Calculated properties

1. bare Cu(111), reaction Ru(EtCp)2 → C14H17Ru* + H* (by C-H scission; Ru(EtCp)2 = bis(ethylcyclopentadienyl)ruthenium) at a full inhibitor layer of octylphosphonic acid (bound by OctPO3H2 → PC8H18O3* + ½ H2; 5.4 per nm²), less one molecule per cell,, 1.48 nm² cell: r2SCAN+rVV10 (remark: not checked against measurements; from a constrained structure, not a true saddle; the inhibitors move aside, over an unknown barrier; the reference layer relaxed to a lower form) transition-state energy relative to the separated reactants 3.09 eV, activation barrier relative to the adsorbed state 3.60 eV, change in transition-state energy due to the inhibitor (inhibited − uninhibited, most favorable site on each) 3.14 eV
2. aminated monoclinic HfO₂(001) with 3.8 × 10¹⁴ cm⁻² bridging NH₂ and 3.8 × 10¹⁴ cm⁻² bridging OH, reaction Ru(tmm)(CO)3 → Ru(tmm)(CO)2* + CO (Ru(tmm)(CO)3 = tricarbonyl(trimethylenemethane)ruthenium), supercell area of 1.06 nm²: HSE06-D3(BJ)//r2SCAN+rVV10 (remark: r2SCAN+rVV10 missed its lab check on barriers; a lower path may exist; the slab has a lower form) transition-state energy relative to the separated reactants 0.92 eV
3. clean Ru(0001), reaction Ru(tmm)(CO)3 → C7H5O3Ru* + H* (by C-H scission; Ru(tmm)(CO)3 = tricarbonyl(trimethylenemethane)ruthenium) at a full inhibitor layer of p-toluidine (bound by toluidine → C7H8N* + ½ H2; 1.9 per nm²), supercell area of 1.57 nm²: rev-vdW-DF2//r2SCAN+rVV10 (remark: not checked against measurements; the inhibitors move aside, over an unknown barrier) transition-state energy relative to the separated reactants 0.97 eV, activation barrier relative to the adsorbed state 1.40 eV, change in transition-state energy due to the inhibitor (inhibited − uninhibited, most favorable site on each) 4.00 eV
4. bare TiN(100) surface, reaction AlH3(NMe3) → AlH3* + NMe3* (AlH3(NMe3) = trihydrido(trimethylamine)aluminium) at a full inhibitor layer of aniline (bound by aniline → C6H6N* + ½ H2; 4.5 per nm²), supercell area of 1.78 nm²: optB88-vdW//r2SCAN+rVV10 (remark: not checked against measurements; a higher saddle may lie on the way; from a constrained structure, not a true saddle; the inhibitors move aside, over an unknown barrier) transition-state energy relative to the separated reactants 2.22 eV, change in transition-state energy due to the inhibitor (inhibited − uninhibited, most favorable site on each) 3.63 eV